DFT results

crystal	symmetry	system	theory	remark	r_min(Ge–O), charge state q = +2 [angstrom]	off-center displacement of Ge (charge state +2) [angstrom]	r_min(Ge–O), charge state q = 0 [angstrom]	off-center displacement of Ge (charge state 0) [angstrom]
Mg1 O2 Zn1	Pmc21	substitutional germanium impurity at the zinc site (Ge_Zn), ordered phase of the alloy	DFT-HSE06	this charge state isn't settled	1.77	0.01	1.92	0.06